When an In atom (bonded to 5 O; 3.20 Å from the defect) at an O vacancy with one H 2.5 Å away (charge -1; as H on metal; the missing O was bonded to 2 In and 1 Ga; the metals nearest to the vacant site are In at 1.4 Å, Ga at 1.6 Å, In at 2.2 Å, In at 3.2 Å and In at 3.5 Å) in a-InGaZnO (In:Ga:Zn = 10:1:1) is calculated with LAK on r²SCAN geometries (remark: such values missed their lab check, which had only other elements; a learned potential made the glass; metals trap two of the electrons, and in HSE06 such forms are almost never as stable as charge +1), the ¹¹⁵In quadrupole coupling C_Q (eQV_zz/h) is -241 MHz.
We ran r2SCAN on an In atom (bonded to 4 O; 3.84 Å from the defect) at an O vacancy with one H 2.0 Å away (charge -1; as H on metal; the missing O was bonded to 3 In and 1 Zn; the metals nearest to the vacant site are Zn at 1.5 Å, In at 2.0 Å, In at 2.3 Å, In at 2.8 Å and In at 3.0 Å) in amorphous In-Zn-O with In:Zn = 1:1 (remark: not checked against measurements; a learned potential made the glass; it may ionize in a larger cell; metals trap two of the electrons, and in HSE06 such forms are almost never as stable as charge +1; without the cell's charged background, about 0.2 eV higher per unit of positive charge; with the core hole its sign may differ) and found that its initial-state In 1s binding energy relative to the average for indium in the defect-free film is -0.18 eV and its change in the atom's initial-state In 1s binding energy on introducing the defect is -0.18 eV.
We ran optB88-vdW//rev-vdW-DF2 on the formation of SiH₂N(CH₃)₂* and H* from SiH₃N(CH₃)₂* on the Ni/Si-terminated NiSi(111) slab with Ni preadsorbed at an areal density of 7.8 nm⁻² (1.16 nm² cell) (remark: the same calculation in rev-vdW-DF2 missed its lab check on clean surfaces' barriers; the clean surface's value is doubtful; it binds differently on the clean surface) and found that its coverage-induced shift of the transition-state energy from its clean-surface value, both relative to the gas phase is -1.11 eV.
When the reaction N-H* + Sn(iPr)(NMe2)3 → N-Sn(iPr)(NMe2)2* + HNMe2 (first ligand exchange) on β-Si3N4(0001) with 6.0 NH2 and 6.0 NH per nm² (1.50 nm² cell) is calculated with rev-vdW-DF2//r²SCAN+rVV10 (remark: r2SCAN+rVV10 missed its lab check on barriers), the energy barrier relative to the adsorbed reactants is 1.08 eV, the barrier height measured from the separated reactants is 0.25 eV and the back-reaction barrier from the surface-bound products is 0.27 eV.
When Al on Sc's site next to interstitial H in cubic Sc2O3 (Ia-3) (charge +1, C1 symmetry, local vibrational mode: the 3rd highest of 3, a bend or wag of H across its bond to O) is calculated with r2SCAN, the fraction of the mode's kinetic energy localized on the defect's H atom is 0.91, the fractional contribution to the kinetic energy of the mode from one oxygen atom located 0.99 Å from the defect hydrogen is 0.03 and the angle of the mode eigenvector to a ⟨110⟩ axis at the defect's hydrogen atom is 8 deg.
We ran PBEsol on isolated Ni(ads) on biaxially strained Mo(110) (ε = −3%, compressive) (remark: not checked against measurements) and found that its ΔE_hop, easy direction is 0.441 eV.
When electron-impact ion-pair formation from the gas-phase W(CO)₅–pyridine adduct, giving W(CO)₅⁻ and the pyridine radical cation with the electron scattered (py: pyridine) is calculated with PBE0-D3(BJ)//ωB97X-D3(BJ) (remark: not checked against measurements), the thermodynamic threshold energy at 0 K is 8.34 eV.
When initially bare tetragonal SrTiO3(001), SrO-ended, after adsorbing 5.0 HF per nm² (1.21 nm² cell) is calculated with r²SCAN+rVV10 (remark: a rebuilt layer, which a real surface needn't reach; from a provisional projection), the arithmetic mean of the F-Sr ICOHP over added F atoms bonded to 2 Sr is -1.02 eV and the ICOBI_avg (F–Sr) for added F with 2 F–Sr bonds is 0.12.